First-principles data

Nb$_{3}$Zr$_{3}$VBi$_{2}$ (P$\bar{6}$2m) by r2SCAN+SOC => density of states within about 0.2 eV of the Fermi level 0.998 states/eV per atom
V$_{2}$NbCo$_{3}$ (P4/mmm) by HSE (remark: doubtful: it relaxed to a cell whose proportions differ from the given one's by over 8%) => density of states within about 0.2 eV of the Fermi level 0.277 states/eV per atom, spin polarisation near the Fermi level 46.19 %, shear modulus (Hill average) 100.8 GPa, Young's modulus (Hill average) 254.2 GPa, elastic constant C11 283.8 GPa, elastic constant C12 125.6 GPa
Ag$_{5}$Al$_{4}$ (P$\bar{1}$), -0.75% uniaxial strain along [001] by GGA-PBEsol => density of states within about 0.2 eV of the Fermi level 0.202 states/eV per atom, energy relative to the unstrained cell 0.400 meV/atom, uniaxial stress, positive in tension -1.081 GPa
Sr$_{2}$RhZn (R3m) by TM => density of states within about 0.2 eV of the Fermi level 0.756 states/eV per atom, mean Fermi velocity 3.989 10⁵ m/s
Co$_{2}$HfGe$_{2}$ (I4/mmm) by MS2 => density of states within about 0.2 eV of the Fermi level 0.443 states/eV per atom
V$_{2}$IrRh (Cmmm) by HSE => density of states within about 0.2 eV of the Fermi level 0.226 states/eV per atom
Heusler TiFe$_{2}$Ga, +1.5% biaxial strain in the (001) plane by AM05 (remark: doubtful: the cells may differ in a second way, such as a distortion that only some of them made, so their differences needn't come from the stated change) => density of states within about 0.2 eV of the Fermi level 0.955 states/eV per atom
HfTi3Ge4 (Pmmm) by WC => density of states within about 0.2 eV of the Fermi level 0.527 states/eV per atom
Ca$_{3}$Y (Cmmm), at 2 GPa by WC => density of states within about 0.2 eV of the Fermi level 1.736 states/eV per atom, mean Fermi velocity 1.447 10⁵ m/s
Hf2Ti2IrCu (P4/mmm), -3.6% biaxial strain in the (001) plane by GGA-PBEsol => density of states within about 0.2 eV of the Fermi level 0.552 states/eV per atom, energy relative to the unstrained cell 30.36 meV/atom, mean in-plane stress, positive in tension -7.966 GPa
HfZrSe$_{2}$Te$_{2}$ (P$\bar{3}$m1), on the lattice of HfTiSe2Te2 by DFT-LDA (remark: doubtful) => density of states within about 0.2 eV of the Fermi level 0.290 states/eV per atom
Ir$_{2}$Co$_{5}$ (R$\bar{3}$m), +1.5% biaxial strain in the (0001) plane by EV93 => density of states within about 0.2 eV of the Fermi level 1.218 states/eV per atom, spin polarisation near the Fermi level -43.57 %, largest spin moment on one atom 1.828 μB